a-SiO$_{2}$ with OH coverage of 4.1 nm⁻², surface O atom (bonded to H and Si, and to Si of the adsorbate; donating an H bond to O; 0.1 Å below the adsorbate-free surface's top heavy atom) beside intact adsorbed SiCl2, coverage 0.69 per nm² by PBEsol ΔSCF on r2SCAN+rVV10 geometries (remark: its lab check passed, but had no case like this; one small patch, and a learned potential made the glass; the surface is metastable, as it has a lower form; at best metastable, as a reacted form is lower) → core-level O 1s binding energy (from the vacuum level of the adsorbate-free surface, calibrated to one measured line) 539.08 eV, core-level O 1s binding-energy shift (relative to the substrate's own line) 0.92 eV
Si(001)-2x1 with a chemisorbed H layer, band of the bend of H bonded to two Si (mixed with the bend of SiH bonded to two Si; the higher in wavenumber of 2 such; one mode per cell) at the reacting site after the step H* + H* → H2(g) (with both atoms from the first of two neighbouring top atoms that aren't dimerised (SiH-H and SiH-H); each site atom also has an outer H), 2.4 nm² cell by GGA-PBEsol (remark: not checked against measurements; the product may have lower forms) → infrared intensity (per cell, field normal to the surface) 0.0 km/mol
the reaction MoF5* → MoF4* + F* on Mo(321) by optB88-vdW//rev-vdW-DF2 (remark: the same calculation in rev-vdW-DF2 missed its lab check; it probably has a faster way to split) → activation barrier from the adsorbed reactant 0.01 eV, energy of the transition state relative to the gas-phase reactant -4.79 eV
clean Si0.5Ge0.5(001)-2×1, strained to the lattice of Si (−2.0%), reaction AsH3(g) → AsH2* + H* (dissociative adsorption) at the two atoms of one dimer (bare Si and bare Si), 2.36 nm² cell by transition-state theory on r2SCAN+rVV10 (remark: this method missed its lab check on barriers; one random arrangement of the alloy) → log10 of the rate constant of crossing the barrier in s⁻¹ (from the adsorbed state, 800 °C) 9.3, log10 of the rate constant of crossing the barrier in s⁻¹ (from the adsorbed state, 1000 °C) 9.9
OsAl [No. 221], $\mathrm{F_{i}}$, most stable site, F next to 2 Al and 2 Os, F taken from HF with release of H2 by PBEsol on rescaled r2SCAN geometries (remark: not checked against measurements) → solution energy (without zero-point energy) 4.22 eV, solution energy (with zero-point energy from r2SCAN) 4.17 eV
Ta(HN(CH$_{3}$)$_{2}$)(NH)* → Ta(NH)* + HN(CH$_{3}$)$_{2}$* on the N-terminated ε-TaN(10-11) surface by harmonic transition-state theory on rev-vdW-DF2 (remark: this method missed its lab check on barriers; the barrier may be too low, as DFT didn't follow the whole path; the barrier may be far too high, as the path may not begin at the reactant's lowest pose) → log10 of the forward rate constant in s⁻¹ (200 °C) 1.3, log10 of the forward rate constant in s⁻¹ (300 °C) 3.4, log10 of the forward rate constant in s⁻¹ (400 °C) 4.8, log10 of the backward rate constant in s⁻¹ (300 °C, per site at unit coverages) 1.6
gas-phase reaction GaCl2(Me-amd) → GaCl2 + Me-amd, Me-amd: N,N'-dimethylacetamidinato by a collision-limit estimate on ωB97M-V//PBE0-D3(BJ) (remark: not checked against measurements; unsure, as CCSD(T) disagrees) → log10 of an upper bound on the high-pressure rate constant in s⁻¹ (200 °C) -24.7, log10 of an upper bound on the high-pressure rate constant in s⁻¹ (300 °C) -17.0, log10 of an upper bound on the high-pressure rate constant in s⁻¹ (400 °C) -11.5
amorphous 2:1:1 indium-gallium-zinc oxide, O atom (bonded to 2 Ga and 1 Zn; 3.11 Å from the defect) at an O vacancy (charge +2; the missing O was bonded to 2 In and 1 Ga; nearest metals In at 2.2 Å, Ga at 2.9 Å, Zn at 3.2 Å, In at 3.4 Å and Ga at 3.8 Å) by HSE06 on r2SCAN geometries (remark: such values missed their lab check; a learned potential made the glass) → quadrupole coupling C_Q of ¹⁷O 4.32 MHz
a-In$_{2}$O$_{3}$, In atom (bonded to 5 O; 2.60 Å from the defect) at interstitial H (charge -1; as a hydroxyl; nearest metals In at 2.6 Å, In at 2.7 Å, In at 3.0 Å, In at 3.2 Å and In at 3.2 Å) by LAK on r2SCAN geometries (remark: such values missed their lab check, which had only other elements; a learned potential made the glass; it may ionize in a larger cell; metals trap two of the electrons, and in HSE06 such forms are almost never as stable as charge +1; includes a lasting rearrangement of the glass) → quadrupole coupling C_Q of ¹¹⁵In 252 MHz
Ca vacancy on the Ca-terminated (001) surface of I4/mmm Al$_{4}$Ca, ideal cut, lowest-energy termination by RPBE (remark: the same calculation in r2SCAN missed its lab check on pure metals' adatoms; uses lower magnetic states in which it wasn't relaxed; this ideal face wouldn't be stable in equilibrium) → migration barrier 1.32 eV
the reaction CH3NHC* → CH3NC* + H* on Si-terminated MnP-type RhSi(011) (axes b < a < c) by RPBE//rev-vdW-DF2 (remark: not checked against measurements) → reaction energy (each species adsorbed separately) -0.04 eV
freestanding Hf$_{0.5}$Zr$_{0.5}$O$_{2}$ membrane with (100) faces and 8 cation layers, derived from the polar oIII polymorph (Pca2_1), polar axis c, Hf and Zr in alternate planes, with 2 × (O replaced by 2 F) on each face per 26 Å² cell by r2SCAN+rVV10 (remark: not checked against measurements) → effective coordination number in cation layer 7 (counted from the polarization's positive face) 6.8, effective coordination number in cation layer 8 (counted from the polarization's positive face) 6.5
non-crystalline InGaZnO$_{4}$ formed by cooling at 270 kelvin per picosecond, O atom (neighbours Zn at 1.94 Å (which has 4 O), In at 2.05 Å (5 O), In at 2.06 Å (5 O)), defect-free, quenched sample 2, 1 eV broadening, energy scale calibrated to ZnO's measured peak by LAK with a full core hole on r2SCAN geometries (remark: not checked against measurements; a learned potential made the glass) → peak cross-section of the O K-edge absorption (1st of 4 peaks) 0.71 Mb, peak cross-section of the O K-edge absorption (2nd of 4 peaks) 0.80 Mb, peak cross-section of the O K-edge absorption (3rd of 4 peaks) 0.48 Mb, peak cross-section of the O K-edge absorption (4th of 4 peaks) 0.43 Mb
ZnO (P63mc) with Ga on 6.25% of the Zn sites (2.6×10²¹ cm⁻³), periodic array of neutral dopants, at the undoped r2SCAN lattice, no spin-orbit coupling by LAK on r2SCAN geometries (remark: the same calculation in HSE06 missed its lab check) → calculated change in the band gap on doping (between the host-like band edges) -0.172 eV
gaseous VMe, name: methylvanadium by binary-encounter-Bethe (BEB) theory on Hartree-Fock orbitals with an ωB97M-V threshold (remark: not checked against measurements; Hartree-Fock's electronic state may differ from DFT's) → electron-impact ionization rate coefficient (Maxwellian electrons, kT = 2 eV) 1e-15 m³/s, electron-impact ionization rate coefficient (Maxwellian electrons, kT = 3 eV) 4.7e-15 m³/s, electron-impact ionization rate coefficient (Maxwellian electrons, kT = 5 eV) 1.9e-14 m³/s, electron-impact ionization rate coefficient (Maxwellian electrons, kT = 10 eV) 7.2e-14 m³/s
Al-terminated Al$_{3}$Ti(110) with an adlayer of Ti atoms, 1.4 nm² cell by rev-vdW-DF2 (remark: lies above a mixture of thinner and denser layers in rev-vdW-DF2; the program warned about an electronic state) → work function (2.9 per nm²) 4.01 eV, mean Bader charge per adsorbate (2.9 per nm²) 0.40 e, work function (4.3 per nm²) 3.82 eV, mean Bader charge per adsorbate (4.3 per nm²) 0.42 e, work function (11.4 per nm²) 3.98 eV, work function (12.9 per nm²) 3.92 eV
clean Ru(0001), S atom (bonded to H and C, and to 2 Ru of the surface) of intact adsorbed MeSH, coverage 0.99 per nm² by r2SCAN on r2SCAN+rVV10 geometries (remark: at best metastable, as a reacted form is lower) → Bader charge of S (ground state) -0.02 e, Bader charge of S (with the core hole, counting its charge) -0.24 e, adsorbate's gain of Bader electrons with the core hole (which overstates the charge transfer) 0.81
a-Si$_{3}$N$_{4}$ slab terminated by NH$_{2}$ (4.3 nm⁻²) and NH (4.3 nm⁻²), tricarbonyl(trimethylenemethane)ruthenium adsorbed on a full inhibitor layer of butyltrihydroxysilane (bound by Si(nBu)(OH)3 + NH2* → SiC4H11O3* + NH3; 3.4 per nm²), less one molecule per cell,, 1.16 nm² cell, gas at 10 Pa by transition-state theory on rev-vdW-DF2//r2SCAN+rVV10 (remark: not checked against measurements; one patch of a glass that a learned potential made; the reference layer relaxed to a lower form; the slab has a lower form; with estimated vibrations) → log10 of the equilibrium fractional coverage by the intact molecule, ignoring reactions (250 °C) -8.3
Sn-doped SrTiO$_{3}$ perovskite (7 Sn replacing Ti per 8 f.u.), one quasi-random cell, stress-free by HSE06 on r2SCAN+rVV10 geometries (remark: not checked against measurements) → energy relative to 0.125 perovskite SrTiO3 + 0.875 perovskite SrSnO3 21.7 meV per formula unit
Y-substituted, oxygen-deficient TiO$_{2}$ (α-PbO$_{2}$ type, 2 Ti replaced and 1 O removed per 8 f.u.), lowest arrangement found, stress-free, space group P1 by r2SCAN+rVV10 (remark: not checked against measurements; the α-PbO2-type cell is probably only metastable; the α-PbO2-type cell is partly reconstructed; the α-PbO2-type cell's phonons weren't tested) → mean bond length of Ti 1.918 Å, effective coordination number of Ti 5.1, mean bond length of Y 2.302 Å, effective coordination number of Y 6.8
HfNiAl [P-62m], r2SCAN structure by r2SCAN with spin–orbit coupling + Boltzmann transport with a constant relaxation time (remark: the same calculation in r2SCAN missed its lab check on Hall coefficients for a constant mean free path; so anisotropic that a polycrystal's value can lie far from the mean) → ordinary weak-field Hall coefficient at 295 K (negative if electron-like) (field along a) 0.501 ×10⁻¹⁰ m³/C, ordinary weak-field Hall coefficient at 295 K (negative if electron-like) (field along c) 41.2 ×10⁻¹⁰ m³/C, ordinary weak-field Hall coefficient at 295 K (negative if electron-like) (averaged over directions) 14.1 ×10⁻¹⁰ m³/C
amorphous In-Ga-Zn oxide (In:Ga:Zn = 5:1:3), O atom (bonded to 3 In and 1 Zn; 2.72 Å from the defect) at an O vacancy (charge 0; the missing O was bonded to 2 In, 1 Ga and 1 Zn; nearest metals In at 1.6 Å, In at 2.0 Å, Zn at 2.5 Å, Ga at 2.8 Å and Zn at 3.6 Å) by r²SCAN (remark: not checked against measurements; a learned potential made the glass; with the core hole its sign may differ) → initial-state O 1s binding-energy shift (relative to its element's mean in the defect-free film) 0.00 eV, initial-state O 1s binding-energy shift (relative to the same atom without the defect) 0.02 eV
adsorbed gold cluster of 5 atoms on the clean Ti-terminated TiN(111) surface, lowest form found, unreacted with the surface by RPBE (remark: the same calculation in r2SCAN+rVV10 missed its lab check; the program warned about an electronic state; the slab's magnetism may be an artefact) → binding energy per atom against isolated adatoms (positive if bound) -0.06 eV, energy to detach one atom as an isolated adatom -0.24 eV
amorphous In-Ga-Zn oxide (In:Ga:Zn = 1:2:1), interstitial H (charge -1) by r²SCAN (remark: not checked against measurements; a learned potential made the glass; without the cell's charged background, about 0.2 eV higher per unit of positive charge; with the core hole its sign may differ; most sites include a lasting rearrangement of the glass; most sites probably have a lower form) → initial-state O 1s binding-energy shift (averaged over the O within 4 Å of the defect, relative to the same atoms without it, mean over 15 sites) -0.06 eV, initial-state O 1s binding-energy shift (averaged over the O within 4 Å of the defect, relative to the same atoms without it, lowest of 15 sites) -0.23 eV, initial-state O 1s binding-energy shift (averaged over the O within 4 Å of the defect, relative to the same atoms without it, highest of 15 sites) 0.20 eV
hydroxylated (-111) surface of monoclinic ZrO$_{2}$ with 4.5 bridging OH groups per nm², C atom (in C5H7O2; bonded to 3 H and C; one of 2 alike) of reacted acetylacetone (enol) (split into C5H7O2 (on Zr) and H (on O)), coverage 0.75 per nm² by PBEsol ΔSCF on r2SCAN+rVV10 geometries (remark: its lab check passed, but had no case like this; other products may be lower) → core-level C 1s binding energy (from the vacuum level of the adsorbate-free surface, calibrated to one measured line) 289.78 eV
ZB GaN:Mg,O (2.08% of cations replaced by Mg, 2.08% of anions by O), stress-free, one quasi-random Ga47MgN47O cell by LDA (remark: not checked against measurements) → lattice constant a 4.460 Å
amorphous Al$_{2}$O$_{3}$ with 7.2×10¹⁴ OH/cm², Mo(CO)6 adsorbed on a full inhibitor layer of methanesulfonic acid (bound by MeSO3H + OH* → CH3SO3* + H2O; 3.6 per nm²), 1.11 nm² cell by transition-state theory on r2SCAN+rVV10 (remark: not checked against measurements; one patch of a glass that a learned potential made; the slab has a lower form; with estimated vibrations) → Arrhenius activation energy of molecular desorption (250 °C) 0.40 eV, log10 of the prefactor of molecular desorption in s⁻¹ (250 °C) 16.4, log10 of the rate constant of molecular desorption in s⁻¹ (150 °C) 11.6, log10 of the rate constant of molecular desorption in s⁻¹ (250 °C) 12.5
asymmetric 52.2° grain boundary (5 -11 3)/(-5 -9 7) (Σ31) in fluorite NiSi2 by r2SCAN + Landauer transport (remark: this method missed its lab check on pure metals' clean boundaries) → specific resistance 3.77 fΩ m², mean electron reflection probability (incident from the (5 -11 3) grain) 67.0 %, mean electron reflection probability (incident from the (-5 -9 7) grain) 68.3 %, Landauer conductance per area 0.1795 ×10¹⁵ S/m²
gas-phase reaction SiCl(CH3)3 + cyclo[OSiH2OSiH2OSiH2OSiH2] → Si(CH3)3(OSiH2OSiH2OSiH2OSiH2Cl), second reactant: a molecular model of a siloxane ring of four Si; surface modeled: silica by transition-state theory with Eckart tunneling on PBE0-D3(BJ)//ωB97X-D3(BJ) (remark: not checked against measurements) → log10 of the rate constant in cm³ molecule⁻¹ s⁻¹ (100 °C, high-pressure limit) -35.9, log10 of the rate constant in cm³ molecule⁻¹ s⁻¹ (200 °C, high-pressure limit) -31.7, log10 of the rate constant in cm³ molecule⁻¹ s⁻¹ (300 °C, high-pressure limit) -28.9, log10 of the rate constant in cm³ molecule⁻¹ s⁻¹ (400 °C, high-pressure limit) -26.9
TiSi2 [Fddd], randomly placed Si atoms on Ti sites, 2.9 per 100 lattice sites, or 9% of the Ti sites by GGA-PBEsol → typical distance from Ti to the nearest Ti 3.16 Å, typical distance from Ti to the nearest Si 2.53 Å, typical distance from Si to the nearest Si 2.50 Å
AlP [No. 216], extrinsic stacking fault (ESF) on (111) by LDA on r2SCAN geometries → step in an electron's potential energy across the fault (going towards the cation face) 0.060 eV
gaseous C2HF, name: fluoroacetylene by B2GP-PLYP-D3(BJ)//ωB97X-D3(BJ) (remark: not checked against measurements; the ion is at best metastable) → anion vertical detachment energy 1.25 eV